First-principles data

Q: What does HSE06 give for the point defect C(N) (site 2 of 4) in ordered Ta0.25Nb1.75N in No. 156 (1 in 16)?
A: The substitutional energy is 0.43 eV.

Q: What does HSE06 give for the point defect Y(Sr) in NPtSbSr2 in No. 123 (1 in 12)?
A: The substitutional energy is -0.25 eV.

Q: What does GGA-PBEsol give for the point defect Eu(La) in double perovskite GeLa2MgO6 (1 in 6)?
A: The substitutional energy is 1.74 eV.

Task: estimate the BEEF-vdW result for Sn substituting for B (site 5 of 5) in MgB7 in Imma (1 in 56) (remark: doubtful: it includes the strain energy of another functional's geometry).
Answer: substitutional energy 6.68 eV

Task: estimate the GAM result for the point defect P(Bi) in Bi2MgO6 in No. 136 (1 in 8) (remark: doubtful: it includes the strain energy of another functional's geometry).
Answer: substitutional energy -2.04 eV

Q: What does r²SCAN give for Sb substituting for Hg in Li2HgBr4 in P-42m (1 in 4)?
A: The substitutional energy is 1.84 eV.

Q: What does MACE-MPA-0 (machine-learned potential) give for the point defect Zn(Cu) in Cu2LuO4 in No. 88 (1 in 8)?
A: The substitutional energy is -1.13 eV.

Task: estimate the SevenNet-l3i5+D3(BJ) (machine-learned potential) result for Ge substituting for B in Be2H4BNO3F2 in R3 (1 in 4).
Answer: substitutional energy 4.01 eV